DFT results

[DFT (r2SCAN)] monoclinic LiV8O14 (Pm, No. 6): formation energy = -2.46 eV per atom
[r2SCAN+rVV10] rhombohedral TaBSe (R-3m, No. 166): net magnetic moment = 0.00 μB per atom
[DFT (r2SCAN)] orthorhombic Cu2GeTe3 (Imm2, No. 44): formation energy = -0.12 eV per atom [expt.: Cu2GeTe3 (phase not stated): formation enthalpy -92 kJ/mol (298 K, EMF)]
[DFT (r2SCAN)] tetragonal Mn6RhPt (P4/mmm, No. 123): energy of the cheapest swap of two unlike atoms = 0.04 eV